First-principles data

According to B3LYP-D4/C-PCM, the first transition state (TS1) for breaking the Si-N bond of the Si3N4 model cluster SiF₃-NHSiH₃ with OH⁻(aq) (1 further explicit water, etchant at 1 mol/L, associative path; at this point: Si-O forms and 2 H transfers) has a silicon–nitrogen separation along the bond to the leaving group of 1.658 Å, an imag. freq. (abs. value) of 67 cm-1, an internuclear distance of the nascent Si–O bond of 2.920 Å and an attack angle relative to the bond to the leaving group of 81 °.
At the B3LYP-D4/C-PCM level, the second intermediate in the aqueous cleavage of the Si-N bond of Si(NH2)(OH)2-NHSiH3 (a cluster model of silicon nitride) by two HF (3 further explicit waters, etchant at 1 mol/L, its parts already together, associative path; at this point: adduct) shows a silicon–nitrogen separation along the bond to the leaving group of 1.969 Å, a new Si–F bond length of 1.646 Å and an angle between the newly formed bond and the leaving-group bond of 86 °.
At the B3LYP-D4/C-PCM level, the first intermediate in silicon nitride etching by aqueous HF, modeled as Si-N cleavage in the Si(NH₂)₂(OH)-NHSiH₃ cluster (4 further explicit waters, etchant at 1 mol/L, associative path; at this point: adduct) shows a silicon–nitrogen separation along the bond to the leaving group of 1.734 Å, a new Si–F bond length of 1.717 Å and an angle between the newly formed bond and the leaving-group bond of 91 °.
At the B3LYP-D4/C-PCM level, the second transition state in the aqueous cleavage of the Si-N bond of Si(NH2)2(OH)-NH2 (a cluster model of silicon nitride) by two HF (3 further explicit waters, etchant at 1 mol/L, its parts already together, associative path; at this point: H transfer) shows a silicon–nitrogen separation along the bond to the leaving group of 1.992 Å and an imag. freq. (abs. value) of 55 cm-1.
According to B3LYP-D4/C-PCM, the second intermediate in the aqueous cleavage of the Si-N bond of Si(NH2)(OH)2-NHSiH3 (a cluster model of silicon nitride) by HO2⁻ (keeping its O-O bond) (3 further explicit waters, etchant at 1 mol/L, associative path; at this point: adduct) has a silicon–nitrogen separation along the bond to the leaving group of 2.083 Å.
At the B3LYP-D4/C-PCM level, the first intermediate in the aqueous cleavage of the Si-N bond of Si(NH2)(OH)2-NHSiH3 (a cluster model of silicon nitride) by HF2⁻ with NH4⁺ (3 further explicit waters, etchant at 1 mol/L, its parts already together, associative path; at this point: adduct) shows a silicon–nitrogen separation along the bond to the leaving group of 1.731 Å, a new Si–F bond length of 1.720 Å and an angle between the newly formed bond and the leaving-group bond of 90 °.
According to B3LYP-D4/C-PCM, the third intermediate (INT3) in the aqueous HF cleavage of the Si-N bond of SiF₃-NHSiH₃, a silicon nitride cluster model (1 further explicit water, etchant at 1 mol/L, associative path; at this point: adduct) has a silicon–nitrogen separation along the bond to the leaving group of 1.951 Å, a new Si–O bond length of 1.953 Å and an angle between the newly formed bond and the leaving-group bond of 85 °.
According to B3LYP-D4/C-PCM, the third transition state in the aqueous cleavage of the Si-N bond of Si(NHSiH3)2(OH)-NHSiH3 (a cluster model of silicon nitride) by HO2⁻ (keeping its O-O bond) (3 further explicit waters, etchant at 1 mol/L, associative path; at this point: Si-N breaks) has a silicon–nitrogen separation along the bond to the leaving group of 2.607 Å and an imag. freq. (abs. value) of 61 cm-1.
According to B3LYP-D4/C-PCM, the third transition state in the aqueous cleavage of the Si-N bond of Si(OSiH3)(NH2)2-NHSiH3 (a cluster model of silicon oxynitride) by F⁻ with NH4⁺ (3 further explicit waters, etchant at 1 mol/L, its parts already together, associative path; at this point: Si-N breaks) has a silicon–nitrogen separation along the bond to the leaving group of 2.508 Å and an imag. freq. (abs. value) of 135 cm-1.
According to B3LYP-D4/C-PCM, the second transition state for breaking the Si-N bond between Si(NHSiH₃)(OH)₂ and NHSiH₃ by HF plus H₃PO₄ in water, in a cluster model of silicon nitride (3 further explicit waters, etchant at 1 mol/L, its parts already together, associative path; at this point: Si-N breaks) has a silicon–nitrogen separation along the bond to the leaving group of 2.710 Å and an imag. freq. (abs. value) of 110 cm-1.
At the B3LYP-D4/C-PCM level, the fourth transition state in the aqueous cleavage of the Si-N bond of Si(NH2)3-NHSi(OH)3 (a cluster model of silicon nitride) by HF with H3O⁺ (3 further explicit waters, etchant at 1 mol/L, its parts already together, associative path; at this point: 2 H transfers) shows a silicon–nitrogen separation along the bond to the leaving group of 1.776 Å and an imag. freq. (abs. value) of 768 cm-1.
At the B3LYP-D4/C-PCM level, the SiF₃-NHSi(NH₂)₃ cluster model of silicon nitride at the fourth transition state of its aqueous Si-N bond cleavage by OH⁻ (3 further explicit waters, etchant at 1 mol/L, associative path; at this point: Si-N breaks) shows a silicon–nitrogen separation along the bond to the leaving group of 2.302 Å and an imag. freq. (abs. value) of 160 cm-1.